DFT results

| formula | space group | theory | remark | result |
|---|---|---|---|---|
| Cs4HCl2Br | P2/m | vdW-DF3-opt2 | doubtful: it includes the strain energy of another functional's geometry | energy of formation -1.64 eV/atom |
| intermetallic VFe2Cu | No. 119 | DFT (PBEsol) | doubtful | volume 11.2 Å³/atom |